aqueous [Sb(C6H4O2)(OH)(H2O)], seesaw, singlet, ligand bound by 2 phenolic O; ligand, in any protonation state: catecholate by B3LYP-D4/C-PCM with no outer waters -> r(O–H) for the most positive H 0.972 angstrom, zero-point energy 324.4 kJ/mol, Sb coordination number 4
[Fe(NH₃)(H₂O)₅]³⁺ dissolved in water, spin-5/2 octahedral complex by B3LYP-D4/C-PCM with no outer waters -> r(O–H) for the most positive H 0.974 angstrom, zero-point energy 424.4 kJ/mol, Fe coordination number 6
[In(C₂H₄NO₂)(OH)(H₂O)₃]⁺ in aqueous solution, distorted octahedral, singlet, ligand bound by 1 amine N and 1 carboxyl O; ligand, in any protonation state: glycinate by B3LYP-D4/C-PCM with no outer waters -> r(O–H) for the most positive H 0.973 angstrom, zero-point energy 408.9 kJ/mol, In coordination number 6
dication [Ba(H₂O)₉]²⁺ in water, capped square antiprismatic, singlet by B3LYP-D4/C-PCM with no outer waters -> r(O–H) for the most positive H 0.970 angstrom, zero-point energy 541.3 kJ/mol, harmonic frequency of the symmetric barium–ligand stretching mode 204 1/cm, Ba coordination number 9
[ReO₃F(H₂O)₂](aq), geometry: distorted octahedral, multiplicity: 1 by B3LYP-D4/C-PCM with no outer waters -> r(O–H) for the most positive H 0.973 angstrom, zero-point energy 161.9 kJ/mol, Re coordination number 6
[ReO₂F₂(OH)(H₂O)](aq), geometry: distorted octahedral, multiplicity: 1 by B3LYP-D4/C-PCM with no outer waters -> r(O–H) for the most positive H 0.973 angstrom, zero-point energy 129.1 kJ/mol, Re coordination number 6
[Rh(OH)₂(H₂O)₄]⁺ in aqueous solution, singlet state, octahedral geometry by B3LYP-D4/C-PCM with no outer waters -> r(O–H) for the most positive H 0.975 angstrom, zero-point energy 337.0 kJ/mol, Rh coordination number 6
[Ti(C₆H₄O₂)₂(H₂O)₂](aq), distorted octahedral, singlet, ligand bound by 4 phenolic O; ligand, in any protonation state: catecholate by B3LYP-D4/C-PCM with no outer waters -> r(O–H) for the most positive H 0.972 angstrom, zero-point energy 587.8 kJ/mol, Ti coordination number 6
dication [Zr(C₆H₆O₇)(H₂O)₅]²⁺ in water, square antiprismatic, singlet, ligand bound by 1 alcohol O and 2 carboxyl O, protonated at carboxyl O ×2; ligand, in any protonation state: citrate by B3LYP-D4/C-PCM with no outer waters -> r(O–H) for the most positive H 0.972 angstrom, zero-point energy 669.4 kJ/mol, Zr coordination number 8
aqueous [Fe(CH3O3S)(H2O)5]²⁺, octahedral, sextet, ligand bound by 1 sulfuryl O; ligand, in any protonation state: methanesulfonate by B3LYP-D4/C-PCM with no outer waters -> r(O–H) for the most positive H 0.974 angstrom, zero-point energy 462.2 kJ/mol, Fe coordination number 6
aqueous [ReO₃Cl(OH)(H₂O)]⁻ ion, geometry: distorted octahedral, multiplicity: 1 by B3LYP-D4/C-PCM with no outer waters -> r(O–H) for the most positive H 0.972 angstrom, zero-point energy 127.7 kJ/mol, Re coordination number 6
[Pb(HO₂)(H₂O)₄]⁺ in aqueous solution, roughly square pyramidal, singlet, ligand bound by 1 O, protonated at O; ligand, in any protonation state: peroxide by B3LYP-D4/C-PCM with no outer waters -> r(O–H) for the most positive H 0.971 angstrom, zero-point energy 292.3 kJ/mol, Pb coordination number 5
dication [Co(C₃H₄N₂)₂(H₂O)₄]²⁺ in water, octahedral, quartet, ligand bound by 2 ring N, protonated at ring N ×2; ligand, in any protonation state: pyrazole by B3LYP-D4/C-PCM with no outer waters -> r(O–H) for the most positive H 0.971 angstrom, zero-point energy 640.9 kJ/mol, Co coordination number 6
[CoCl₃(OH)]²⁻ in aqueous solution, tetrahedral, quartet by B3LYP-D4/C-PCM with no outer waters -> r(O–H) for the most positive H 0.969 angstrom, zero-point energy 38.4 kJ/mol, Co coordination number 4
[Ni(H₂NSO₃)(H₂O)₅]⁺ in aqueous solution, octahedral, triplet, ligand bound by 1 amide N; ligand, in any protonation state: sulfamate by B3LYP-D4/C-PCM with no outer waters (remark: a structure keeps a stray imaginary mode) -> r(O–H) for the most positive H 0.971 angstrom, zero-point energy 439.3 kJ/mol, Ni coordination number 6
[VOF₂(H₂O)₃]⁺ in aqueous solution, geometry: distorted octahedral, multiplicity: 1 by B3LYP-D4/C-PCM with no outer waters -> r(O–H) for the most positive H 0.974 angstrom, zero-point energy 223.7 kJ/mol, V coordination number 6
[Ge(HO₂)(OH)₃(H₂O)](aq), trigonal bipyramidal, singlet, ligand bound by 1 O, protonated at O; ligand, in any protonation state: peroxide by B3LYP-D4/C-PCM with no outer waters -> r(O–H) for the most positive H 0.972 angstrom, zero-point energy 217.4 kJ/mol, Ge coordination number 5
[HfF₃(OH)₃]²⁻ in aqueous solution, singlet state, octahedral geometry by B3LYP-D4/C-PCM with no outer waters -> r(O–H) for the most positive H 0.967 angstrom, zero-point energy 106.5 kJ/mol, Hf coordination number 6
[Ge(C₂H₄NO₂)₂(OH)₂](aq), octahedral, singlet, ligand bound by 2 amine N and 2 carboxyl O; ligand, in any protonation state: glycinate by B3LYP-D4/C-PCM with no outer waters -> r(O–H) for the most positive H 0.969 angstrom, zero-point energy 447.8 kJ/mol, Ge coordination number 6
[Mo(OH)₃(H₂O)₃]⁺ in aqueous solution, distorted octahedral, triplet by B3LYP-D4/C-PCM with no outer waters -> r(O–H) for the most positive H 0.974 angstrom, zero-point energy 300.4 kJ/mol, Mo coordination number 6
aqueous [Mo(OH)3(H2O)3], octahedral, quartet by B3LYP-D4/C-PCM with no outer waters -> r(O–H) for the most positive H 0.971 angstrom, zero-point energy 289.3 kJ/mol, Mo coordination number 6
aqueous [Au(OH)₄]⁻ ion, four-coordinate square planar, total spin 0 by B3LYP-D4/C-PCM with no outer waters -> r(O–H) for the most positive H 0.970 angstrom, zero-point energy 137.6 kJ/mol, harmonic frequency of the symmetric gold–ligand stretching mode 555 1/cm, Au coordination number 4
aqueous [WO₂F₂(OH)(H₂O)]⁻ ion, geometry: distorted octahedral, multiplicity: 1 by B3LYP-D4/C-PCM with no outer waters -> r(O–H) for the most positive H 0.971 angstrom, zero-point energy 124.4 kJ/mol, W coordination number 6
aqueous [Hf(O₂)(OH)₃(H₂O)₂]⁻ ion, distorted pentagonal bipyramidal, singlet, ligand bound by 2 O; ligand, in any protonation state: peroxide by B3LYP-D4/C-PCM with no outer waters -> r(O–H) for the most positive H 0.971 angstrom, zero-point energy 233.6 kJ/mol, Hf coordination number 7
[Ni(C₂H₃O₂)₂(H₂O)₃](aq), distorted octahedral, triplet, ligand bound by 3 carboxyl O; ligand, in any protonation state: acetate by B3LYP-D4/C-PCM with no outer waters -> r(O–H) for the most positive H 0.971 angstrom, zero-point energy 460.4 kJ/mol, Ni coordination number 6
[RuO(OH)₄](aq), five-coordinate, distorted square pyramid, S = 0 by B3LYP-D4/C-PCM with no outer waters -> r(O–H) for the most positive H 0.976 angstrom, zero-point energy 158.2 kJ/mol, Ru coordination number 5
[Al(C₂H₄NO₂)(OH)(H₂O)₃]⁺ in aqueous solution, octahedral, singlet, ligand bound by 1 amine N and 1 carboxyl O; ligand, in any protonation state: glycinate by B3LYP-D4/C-PCM with no outer waters -> r(O–H) for the most positive H 0.972 angstrom, zero-point energy 421.4 kJ/mol, Al coordination number 6
aqueous [VO₂Cl(OH)]⁻ ion, tetrahedral configuration, multiplicity 1 by B3LYP-D4/C-PCM with no outer waters -> r(O–H) for the most positive H 0.972 angstrom, zero-point energy 53.8 kJ/mol, V coordination number 4
dication [Ru(C₆H₅N₃)(H₂O)₅]²⁺ in water, octahedral, singlet, ligand bound by 1 ring N, protonated at ring N; ligand, in any protonation state: benzotriazole by B3LYP-D4/C-PCM with no outer waters -> r(O–H) for the most positive H 0.972 angstrom, zero-point energy 621.3 kJ/mol, Ru coordination number 6
solute C₆H₆O in liquid H2O, singlet; ligand, in any protonation state: phenolate by B3LYP-D4/C-PCM with no outer waters -> r(O–H) for the most positive H 0.970 angstrom, zero-point energy 273.9 kJ/mol
[Zr(NCS)(OH)₃(H₂O)₂](aq), distorted octahedral, singlet, ligand bound by 1 N; ligand, in any protonation state: thiocyanate by B3LYP-D4/C-PCM with no outer waters -> r(O–H) for the most positive H 0.971 angstrom, zero-point energy 245.0 kJ/mol, Zr coordination number 6
[Ga(N₂H₅)(OH)(H₂O)₄]³⁺ dissolved in water, octahedral, singlet, ligand bound by 1 amine N, protonated at amine N; ligand, in any protonation state: hydrazine by B3LYP-D4/C-PCM with no outer waters -> r(O–H) for the most positive H 0.974 angstrom, zero-point energy 485.8 kJ/mol, Ga coordination number 6